{"compound": "ordered In0.25Al0.75P", "space_group": "P-43m, No. 215", "system": "point defect Sb_Al, chemically ordered alloy", "method": "G0W0 from r²SCAN + r²SCAN relaxation energies", "remark": "the host's gap may be too narrow; not converged with the cell's size; not checked against measurements", "transition level above valence band (+2/+1) [eV]": 1.21, "transition level above valence band (+1/0) [eV]": 1.64}
{"compound": "reaction AlH3(N(CH3)3)* → AlH2(N(CH3)3)* + H* on Al-terminated Al3Ti(110) precovered with 6.4 I per nm²", "system": "A = 1.4 nm²", "method": "harmonic transition-state theory on optB88-vdW//rev-vdW-DF2", "remark": "the same calculation in rev-vdW-DF2 missed its lab check on clean surfaces' barriers; the layer has a lower arrangement that the search missed; any barrier to entering the layer is left out; may be too fast, as any rise to the separated fragments isn't counted", "log10 of the reaction probability per collision from the gas (300 °C, if the layer doesn't block it)": 0.0}
{"compound": "amorphous indium zinc oxide with an atomic In:Zn ratio of 5:1", "system": "O atom (bonded to 3 In; 2.86 Å from the defect) at interstitial H (charge -1; as a hydroxyl; nearest metals In at 2.6 Å, In at 2.6 Å, In at 2.7 Å, Zn at 2.9 Å and In at 2.9 Å)", "method": "LAK on r²SCAN geometries", "remark": "such values missed their lab check; a learned potential made the glass; it may ionize in a larger cell; metals trap two of the electrons, and in HSE06 such forms are almost never as stable as charge +1; includes a lasting rearrangement of the glass", "quadrupole coupling C_Q of ¹⁷O [MHz]": 3.97}
{"compound": "bare θ-TaN(0001), ending in Ta", "system": "ordered monolayer of the thiol C8H18S (R-SH → RS* + ½ H2, R = octyl), 5.38 molecules per nm², 2 per cell", "method": "BEEF-vdW on rev-vdW-DF2 geometries", "remark": "not checked against measurements", "work function of the uncoated surface [eV]": 5.25}
{"compound": "an O vacancy with added H near the interface of amorphous ZrO2 on amorphous Al2O3", "system": "0.6 Å into the amorphous ZrO2 from interface 1", "method": "HISS", "remark": "one site in one model; not checked against measurements", "binding energy (positive if bound) relative to a free H atom (charge 0 before and after) [eV]": 2.78, "binding energy (positive if bound) relative to a free H atom (Fermi level at the CBM of amorphous ZrO2) [eV]": 3.21}
{"compound": "amorphous gallium zinc oxide with an atomic Ga:Zn ratio of 5:1", "system": "O atom (bonded to 3 Ga; 3.30 Å from the defect) at interstitial H (charge +1; as a hydroxyl; nearest metals Ga at 2.5 Å, Ga at 2.6 Å, Ga at 3.1 Å, Ga at 3.4 Å and Ga at 3.5 Å)", "method": "LAK on r²SCAN geometries", "remark": "such values missed their lab check; a learned potential made the glass", "quadrupole coupling C_Q of ¹⁷O [MHz]": 5.19}
{"compound": "amorphous In-Ga-Zn oxide (In:Ga:Zn = 1:4:1)", "system": "O atom (bonded to 1 In and 2 Ga; to 1 In and 3 Ga without the defect; 2.90 Å from the defect) at an O vacancy holding two H (charge 0; as two H on metals; the missing O was bonded to 1 In, 1 Ga and 1 Zn; nearest metals Ga at 1.7 Å, Zn at 2.1 Å, In at 2.3 Å, Ga at 3.3 Å and Ga at 3.7 Å)", "method": "HSE06 on r²SCAN geometries", "remark": "such values missed their lab check; a learned potential made the glass", "quadrupole coupling C_Q of ¹⁷O [MHz]": 3.22}
{"compound": "one Cl atom on free-standing monolayer 1H-MoS2 with O in place of one S of the upper face", "system": "at the top of the permeation barrier", "method": "r²SCAN+rVV10", "remark": "bonds of the sheet break open; new bonds form within the sheet", "net spin moment [μB]": 1}
{"compound": "amorphous InGaZnO_x (In/Ga/Zn molar ratio 2/1/3)", "system": "O atom (bonded to 3 In and 1 Zn; 3.31 Å from the defect) at an O vacancy (charge 0; the missing O was bonded to 2 In, 1 Ga and 1 Zn; nearest metals In at 2.3 Å, In at 2.4 Å, Zn at 2.5 Å, Ga at 3.0 Å and Zn at 3.2 Å)", "method": "r2SCAN meta-GGA", "remark": "not checked against measurements; a learned potential made the glass; with the core hole its sign may differ", "initial-state O 1s binding-energy shift (relative to its element's mean in the defect-free film) [eV]": 0.56, "initial-state O 1s binding-energy shift (relative to the same atom without the defect) [eV]": 0.19}
{"compound": "elementary step HCHO* → HCO* + H* on CH2CHCHCH2-covered Ru(0001) with 2.0 preadsorbed CH2CHCHCH2 per nm²", "system": "A = 1.02 nm²", "method": "harmonic transition-state theory on RPBE//rev-vdW-DF2", "remark": "an adsorbed state may be short-lived", "log10 of the backward rate constant in s⁻¹ (300 °C, per site at unit coverages)": 7.4}
{"compound": "the reaction CH3CH(CH3)OH* → CH3CH(CH3)O* + H* on Mo(110) precovered with 8.0 Cl per nm²", "system": "1.12 nm² cell", "method": "harmonic transition-state theory on optB88-vdW//rev-vdW-DF2", "remark": "the same calculation in rev-vdW-DF2 missed its lab check on clean surfaces' barriers; any barrier to entering the layer is left out; may be too fast, as any rise to the separated fragments isn't counted", "log10 of the reaction probability per collision from the gas (300 °C, if the layer doesn't block it)": -5.5}
{"compound": "amorphous indium gallium oxide with an atomic In:Ga ratio of 1:1", "system": "Ga atom (bonded to 4 O; 2.36 Å from the defect) at interstitial H (charge -1; as a hydroxyl; nearest metals Ga at 2.4 Å, In at 2.7 Å, In at 2.8 Å, Ga at 3.0 Å and Ga at 3.1 Å)", "method": "HSE06 on r²SCAN geometries", "remark": "such values missed their lab check; a learned potential made the glass; it may ionize in a larger cell; metals trap two of the electrons, and in HSE06 such forms are almost never as stable as charge +1", "quadrupole coupling C_Q of ⁷¹Ga [MHz]": 26.6}
{"compound": "ordered Hf0.5Zr0.5O2", "space_group": "Pc, No. 7", "system": "La_Zr-Ta_Hf complex, polar orthorhombic phase, Hf and Zr in alternate (001) planes, charge -1, spin 1/2, about C1 symmetry, nucleus: La with 8 O at 2.25 to 2.93 Å, part of the defect, 3.74 Å from the atom with the most spin", "method": "DD-PBE0 on HSE06 geometries", "remark": "hardly checked against measurements for such a metal; the isotropic part lacks core polarization", "isotropic ¹³⁹La hyperfine coupling a [MHz]": -0.32, "axial ¹³⁹La hyperfine coupling b (A∥ = a + 2b) [MHz]": 0.44}
{"compound": "amorphous gallium zinc oxide with an atomic Ga:Zn ratio of 1:5", "system": "H atom (neighbours Zn at 1.67 Å (which has 3 O), Zn at 1.69 Å (3 O); nearest O at 2.79 and 2.87 Å) at an O vacancy holding one H (charge 0; as H on metal; the missing O was bonded to 1 Ga and 2 Zn; nearest metals Ga at 1.8 Å, Zn at 1.9 Å, Zn at 1.9 Å, Zn at 3.2 Å and Zn at 3.3 Å)", "method": "HSE06 on r²SCAN geometries", "remark": "not checked against measurements; a learned potential made the glass; it may ionize in a larger cell; this form is never the stable one in HSE06", "isotropic ¹H hyperfine coupling [MHz]": 126, "principal ¹H hyperfine value (smallest in size) [MHz]": 122, "principal ¹H hyperfine value (middle in size) [MHz]": 123, "principal ¹H hyperfine value (largest in size) [MHz]": 134}
{"compound": "surface reaction HI(ads) → H(ads) + I(ads) on tetragonal MoSi2(112) (Si-terminated, O precoverage 14.5 nm⁻²)", "system": "A = 1.24 nm²", "method": "harmonic transition-state theory on RPBE//rev-vdW-DF2", "remark": "the surface itself rearranges; the layer rearranges into a lower form than its reference; the layer has a lower arrangement that the search missed; may include a further rebuilding of the surface", "log10 of the backward rate constant in s⁻¹ (300 °C, per site at unit coverages)": -9.8}
{"compound": "aluminum nitride", "system": "Ga_Al-Li_Al complex, charge 0, spin 1, about Cs symmetry, nucleus: Al with 4 N at 1.86 to 1.89 Å, 1.89 Å from the atom with the most spin, mean of 2 alike", "method": "PBEsol on HSE06 geometries", "remark": "the isotropic part lacks core polarization", "isotropic ²⁷Al hyperfine coupling a [MHz]": -10.9, "axial ²⁷Al hyperfine coupling b (A∥ = a + 2b) [MHz]": 0.43}
{"compound": "first TS of the aqueous Ga(OH)2(H2O)-PH2 + H3PO4 reaction (Ga-P bond breaking, cluster model of GaP)", "system": "no further explicit waters, etchant at 1 mol/L, a path on which the metal first binds the new group; at this point: Ga-O forms and H transfer", "method": "B3LYP-D4/C-PCM", "Ga-P distance (bond to the leaving group) [Å]": 2.327, "magnitude of the imaginary frequency [cm-1]": 361, "Ga-O distance (forming bond) [Å]": 2.212, "angle between the forming bond and the bond to the leaving group [degrees]": 92}
{"compound": "zinc selenide", "system": "Li_Zn-Va_Se complex, charge +1, atom: Li with 3 Se at 2.42 Å, part of the defect", "method": "HSE06 ΔSCF on r²SCAN geometries", "remark": "such values missed their lab check, which had only other elements", "core-level Li 1s binding-energy shift (relative to Li on Zn's site at charge -1) [eV]": 1.42}
{"compound": "solid Cr2O3", "space_group": "R-3c", "system": "etch reaction 1/2 Cr2O3(s) + 3 CH3COOH(g) → Cr(CH3COO)3(g) + 1.5 H2O(g)", "method": "RPBE//r²SCAN+rVV10", "remark": "only r2SCAN+rVV10 has a lab check's verdict; the last uptake includes an O atom's return to its site", "overall reaction energy per atom removed [eV]": 0.01}
{"compound": "amorphous SiO2", "system": "one NH3 molecule, at one cell's bottleneck, in a ring of 11 Si and 11 O atoms, centred 2.2 Å from the nearest atom of the undisturbed glass, closest contact H to O 2.10 Å", "method": "PBE0-D3(BJ) on r²SCAN+rVV10 geometries", "remark": "not checked against measurements; a learned potential made the glass; a lower path may be missing", "barrier to permeation (highest point of the easiest path through the glass, relative to the free gas) [eV]": 0.49, "barrier to diffusion (highest point of the easiest path through the glass, relative to the lowest site) [eV]": 1.20}
{"compound": "initially bare InP(110), after adsorbing 2.7 F per nm²", "system": "1.47 nm² cell", "method": "r²SCAN+rVV10", "remark": "a rebuilt layer, which a real surface needn't reach; this method missed its lab check on level shifts", "highest occupied level of the slab's upper half (relative to vacuum) [eV]": -6.36, "lowest unoccupied level of the slab's upper half (relative to vacuum) [eV]": -4.98}
{"compound": "amorphous indium gallium oxide with an atomic In:Ga ratio of 1:5", "system": "O atom (bonded to 1 In and 2 Ga; 3.43 Å from the defect) at interstitial H (charge +1; as a hydroxyl; nearest metals Ga at 2.3 Å, Ga at 2.5 Å, Ga at 2.5 Å, Ga at 2.7 Å and Ga at 3.2 Å)", "method": "LAK on r²SCAN geometries", "remark": "such values missed their lab check; a learned potential made the glass", "quadrupole coupling C_Q of ¹⁷O [MHz]": 5.55}
{"compound": "Si (001) (2×1 phase, H-capped elsewhere)", "system": "band of the antisymmetric deformation of SiH3 bonded to Si (2 modes per cell) at the reacting site after the step Si2H6(g) → SiH3* + SiH3* (at the two atoms of one dimer (bare Si and bare C)), simulation cell of 2.4 nm²", "method": "GGA-PBEsol", "remark": "the product may have lower forms", "harmonic wavenumber (intensity-weighted mean) [cm-1]": 880}
{"compound": "the first intermediate in the aqueous cleavage of the In-P bond of In(OH)2(H2O)-PH2 (a cluster model of InP) by HF", "system": "2 further explicit waters, etchant at 1 mol/L, a path on which the metal first binds the new group; at this point: with the bond whole and no new group other than water on the metal", "method": "ωB97M-V/SMD//B3LYP-D4", "In-P Wiberg bond order (bond to the leaving group)": 0.46, "intrinsic atomic orbital charge on the central In [e]": 1.48, "intrinsic atomic orbital charge on the leaving P [e]": 0.20}
{"compound": "gaseous IrH(CH3)Cl3", "method": "ωB97M-V//ωB97X-D3(BJ)", "remark": "a species has a lower, rearranged form", "ground-state spin multiplicity": 1}
{"compound": "amorphous HfO2 film on amorphous In2O3", "system": "O atom (bonded to 1 H at 0.97 Å and 2 In at 2.11 to 2.20 Å; bonded to the added H; 3.0 Å into the amorphous In2O3 from the interface) at an In vacancy with added 3 H (charge 0; 3.4 Å into the amorphous In2O3 from the interface) in a stack", "method": "HSE06 ΔSCF", "remark": "atoms' shifts narrowly missed their lab check; one small model of the interface; includes a wider rearrangement of the stack", "core-level O 1s binding-energy shift (relative to the mean line inside the amorphous In2O3 without the defect) [eV]": 1.23}
{"compound": "a shorted capacitor of tetragonal (P4mm) BaTiO3 (001) between Pt(001) electrodes", "system": "17 cation planes thick, ending in TiO2, fcc Pt strained to fit the film, abrupt single-domain model, with Hf in place of all the outermost cations at its top interface, polarized toward the top interface, reached by spontaneous reversal from the opposite polarity, planes counted from the interface that the polarization points away from", "method": "r²SCAN+rVV10", "remark": "not checked against measurements", "density of states at the Fermi level in cation plane 13 [per eV per cation]": 0.00045, "density of states at the Fermi level in cation plane 14 [per eV per cation]": 0.00015, "density of states at the Fermi level in cation plane 15 [per eV per cation]": 0.011, "density of states at the Fermi level in cation plane 16 [per eV per cation]": 0.013, "density of states at the Fermi level in cation plane 17 [per eV per cation]": 0.074}
{"compound": "dissociation of adsorbed Ir(cyclo[CCHCHCHCH])(CH2CHCHCH2) into Ir(CH2CHCHCH2)* and cyclo[CCHCHCHCH]* on Ir(100)", "method": "harmonic transition-state theory on r²SCAN+rVV10//rev-vdW-DF2", "remark": "the same calculation in rev-vdW-DF2 missed its lab check on barriers; an adsorbate's ring lies on the surface, and has nearly left its metal", "log10 of the forward rate constant in s⁻¹ (200 °C)": 4.7, "log10 of the forward rate constant in s⁻¹ (300 °C)": 6.1, "log10 of the forward rate constant in s⁻¹ (400 °C)": 7.1}
{"compound": "amorphous In-Zn oxide (In:Zn = 1:2)", "system": "In atom (bonded to 5 O; 3.22 Å from the defect) at an O vacancy with two H 4.1 and 4.2 Å away (charge 0; as two H on metals; the missing O was bonded to 4 In; the metals nearest to the vacant site are In at 2.3 Å, In at 2.6 Å, In at 2.6 Å, In at 2.8 Å and Zn at 3.0 Å)", "method": "LAK on r²SCAN geometries", "remark": "such values missed their lab check, which had only other elements; a learned potential made the glass", "quadrupole coupling C_Q of ¹¹⁵In [MHz]": -281}
{"compound": "amorphous In-Ga-Zn oxide (In:Ga:Zn = 3:1:1)", "system": "Zn atom (bonded to 4 O; to 5 O without the defect; 3.49 Å from the defect) at interstitial H (charge +1; as a hydroxyl; nearest metals In at 2.4 Å, Zn at 2.5 Å, Zn at 2.6 Å, In at 2.6 Å and In at 2.6 Å)", "method": "r2SCAN meta-GGA", "remark": "such values missed their lab check; a learned potential made the glass", "quadrupole coupling C_Q of ⁶⁷Zn [MHz]": 18.1, "field-gradient asymmetry η": 0.60}
{"compound": "amorphous InGaZnO_x (In/Ga/Zn molar ratio 2/3/1)", "system": "H on metal at interstitial H (charge -1)", "method": "r2SCAN meta-GGA", "remark": "such values missed their lab check, which had only other elements; a learned potential made the glass; some sites aren't minima in HSE06; some sites include a lasting rearrangement of the glass; most sites probably have a lower form", "size of the quadrupole coupling C_Q of ²H (mean over 32 sites) [MHz]": 0.062, "size of the quadrupole coupling C_Q of ²H (lowest of 32 sites) [MHz]": 0.028, "size of the quadrupole coupling C_Q of ²H (highest of 32 sites) [MHz]": 0.096, "scatter (1σ) of the size of the quadrupole coupling C_Q of ²H (over 32 sites) [MHz]": 0.018, "size of the quadrupole coupling C_Q of ²H (mean over the 3 sites where it's bonded to 1 Ga) [MHz]": 0.079, "size of the quadrupole coupling C_Q of ²H (mean over the 5 sites where it's bonded to 1 Ga and 1 Zn) [MHz]": 0.074}
{"compound": "aqueous cleavage of the Si-O bond of Si(C(CH3)3)(OH)2-OSiH3 (a cluster model of a low-k film or a silane's monolayer) by water (helped by H3PO4)", "system": "associative pathway, 3 additional explicit waters, etchant concentration 1 mol/L", "method": "ωB97M-V/C-PCM//B3LYP-D4", "remark": "this method missed its lab check; in ωB97M-V/SMD it lies below a neighboring minimum, so is no barrier from that side; a structure keeps a stray imaginary mode", "Gibbs energy of the second transition state relative to the separated reactants (Si-O breaks and H transfer, 25 °C) [kJ/mol]": 115.6}